H/Si(001)-(2×1) with ε∥ = +3.0%, reaction Si2H6(g) + H* → SiH3* + SiH4(g) (exchange with a surface group; the molecule's Si atom gives one of its own H atoms to the leaving group, and takes the surface's) at a surface Si atom, 2.51 nm² supercell / rev-vdW-DF2//r2SCAN+rVV10 (remark: not checked against measurements) / adsorption energy of the reactant before it reacts (negative values mean binding): -0.39 eV / reaction energy after desorption of the gaseous product, relative to the separated reactants: -0.32 eV / product-complex energy relative to the separated reactants (products adsorbed, not yet desorbed): -0.56 eV / energy of desorption of the gaseous product: 0.24 eV
α-cristobalite SiO2(101) with 4.9 single silanols per nm², reaction In-O-H* + Hf(NMe2)4 → In-O-Hf(NMe2)3* + HNMe2 (next cycle's ligand exchange; following O-H* + InMe3 → O-InMe2* + CH4 and then O-InMe2* + H2O → O-InMe(OH)* + CH4 and then O-InMe(OH)* + H2O → O-In(OH)2* + CH4; the grafted In is bonded to one O and one OH of the surface), 1.63 nm² cell / r2SCAN+rVV10 (remark: not checked against measurements) / adsorption energy of the reactant before it reacts (negative values mean binding): -2.30 eV / reaction energy after desorption of the gaseous product, relative to the separated reactants: -1.44 eV / reaction energy for the lowest-energy site found, between separated reactants and separated products: -1.71 eV / product-complex energy relative to the separated reactants (products adsorbed, not yet desorbed): -2.91 eV / energy of desorption of the gaseous product: 1.47 eV
H-terminated Si(001)-(2×1) except at the reaction site, reaction SiH3Cl(g) → SiH2Cl* + H* (dissociative adsorption) at the two atoms of one dimer (bare Ge and bare Ge), 2.36 nm² supercell / rev-vdW-DF2//r2SCAN+rVV10 (remark: not checked against measurements) / adsorption energy of the reactant before it reacts (negative values mean binding): -0.33 eV / reaction energy relative to the separated reactants: -1.56 eV
clean Ge(001)-2×1, reaction Si2H6(g) → Si2H5* + H* (dissociative adsorption) at the two atoms of one dimer (bare Ge and bare Ge), 2.56 nm² cell / r2SCAN+rVV10 (remark: not checked against measurements) / adsorption energy of the reactant before it reacts (negative values mean binding): -0.54 eV / reaction energy relative to the separated reactants: -1.79 eV